rhombohedral AgPt$_{3}$ in No. 166, (11$\bar{2}$0) surface plane, 8.3 Å film
functional: HSE06 hybrid DFT
remark: doubtful: it includes the strain energy of another functional's geometry
surface energy per unit area: 1.82 J/m^2

orthorhombic Al$_{5}$PRu$_{6}$ in No. 71, (001) surface plane, 12.5 Å film
functional: HSE12s
remark: doubtful: it includes the strain energy of another functional's geometry
surface energy per unit area: 2.65 J/m^2

Hf3MnIr2 in P4/mmm, (110) surface, 4.6 Å film
functional: r²SCAN+rVV10
remark: doubtful: it includes the strain energy of another functional's geometry
surface energy per unit area: 2.02 J/m^2

tetragonal GeLaMg$_{2}$Sn in No. 107, (100) surface plane, 6.6 Å film
functional: PET-MAD-S 1.6 (machine-learned potential)
surface energy per unit area: 1.16 J/m^2

hexagonal Al$_{2}$HfPd$_{4}$Ti in No. 187, (11$\bar{2}$0) surface plane, 10.6 Å film
functional: rev-vdW-DF2
remark: doubtful: it includes the strain energy of another functional's geometry
surface energy per unit area: 1.94 J/m^2

tetragonal Ni$_{2}$PtW in No. 119, (100) surface plane, 3.6 Å film
functional: MACE-MPA-0 (machine-learned potential)
surface energy per unit area: 2.26 J/m^2

PdAg4Zn5 in P4/mmm, (110) surface, 8.8 Å film
functional: HSE12s
remark: doubtful: it includes the strain energy of another functional's geometry
surface energy per unit area: 0.95 J/m^2

rhombohedral O$_{6}$SbSr$_{2}$Y in No. 148, (11$\bar{2}$0) surface plane, 5.9 Å film
functional: r2SCAN meta-GGA
surface energy per unit area: 1.25 J/m^2

tetragonal AlAu in No. 129, (001) surface plane, 10.5 Å film
functional: DFT-LDA
remark: doubtful: it includes the strain energy of another functional's geometry
surface energy per unit area: 1.08 J/m^2

tetragonal Cu$_{2}$MoNi in No. 99, (110) surface plane, 7.3 Å film
functional: DFT (PBEsol)
surface energy per unit area: 2.40 J/m^2

tetragonal Co$_{4}$GaMn$_{3}$ in No. 139, (100) surface plane, 6.0 Å film
functional: HSE06 hybrid DFT
remark: doubtful: it includes the strain energy of another functional's geometry
surface energy per unit area: 1.31 J/m^2

CrP2 in C2/m, (100) surface, 7.1 Å film
functional: HSE03
remark: doubtful: it includes the strain energy of another functional's geometry
surface energy per unit area: 1.68 J/m^2